formula, symmetry, system, method, remark, calculated minimum direct energy gap [eV], experiment
Ga3In3P4Sb2, #156, +4.5% [11-20]/[1-100] shear strain, HISS+SOC, doubtful: the gap is so narrow that the bands may be crossed or inverted, 0.043, -
ordered Ge0.5Si0.5O2, #65, -, r2SCAN meta-GGA, -, 3.969, -
tungsten trioxide, #57, -0.75% strain applied along the [100] axis, HISS+SOC, -, 3.276, "unstrained WO3 (P21/c): smallest direct gap 3.5 eV (direct optical gap, photoelectrochemical)"
kawazulite (Bi2Te2Se), -, +1.8% [11-20]/[1-100] shear strain, DD-r2SCANH, -, 0.683, unstrained Bi2Te2Se (R-3m): band gap 0.3 eV
ScCs2Cl5, #123, -, HSE06 hybrid DFT, -, 5.107, -
AlInPAs, #156, +1.5% [1-100]/[0001] shear strain, HSE06 hybrid DFT, -, 1.706, -
zirconium disulfide, #166, -, GW (G0W0@r2SCAN), -, 2.565, -
SnPb2Se2Te, #156, -, BEEF-vdW, -, 0.481, -
Ga2InTe2Se, #8, "(001) plane strained biaxially by +3%, remaining dimensions unchanged", HSE06+D3(BJ), -, 1.631, -
Tl3TeBr, #12, -, HSE06 hybrid DFT, -, 1.281, -
rhombohedral LaAlO3, R-3c, -, AM05, -, 3.848, band gap 5.6 eV (perovskite)
In4ZnAs4Se, #160, -, r2SCAN+rVV10, -, 0.165, -